Simulation summary

We ran DFT-r2SCAN on a (11-20) slab of Mo4GaGeC2 in P-6m2 (thickness t = 7.7 Å) and found that its workfunction is 4.26 eV.
When a sheet of NbOBr2 in C2 (2 layers) is calculated with rVV10, the E_vac − E_VBM is 5.83 eV.
When a (100) slab of Sc3FeC4 in Immm (thickness t = 5.0 Å) is calculated with DFT-r2SCAN, the workfunction is 3.69 eV.
When substitutional Zn on the Pd site (site 4 of 4) in Nb2Pd9In in P4/mmm (sublattice concentration 1/18) is calculated with DFT-r2SCAN, the lattice parameter a is 3.949 Å, the c is 11.99 Å, the average distance from the dopant site to its 12 nearest neighbors is 2.804 Å and the relative change in volume per atom is 0.070 %.